Computed values

## monoclinic hafnium dioxide in P21/c, Ba substituting for Hf next to W substituting for Hf, charge -1, spin 1/2, about C1 symmetry, nucleus: Hf with 7 O at 2.06 to 2.23 Å, 3.85 Å from the atom with the most spin
HSE results
remark: hardly checked against measurements for such a metal; the isotropic part lacks core polarization
¹⁷⁷Hf A-tensor eigenvalue of smallest magnitude: 16.4 MHz
principal component of A(¹⁷⁷Hf) with the second-largest magnitude: 16.5 MHz
principal component of A(¹⁷⁷Hf) with the largest absolute value: 19.6 MHz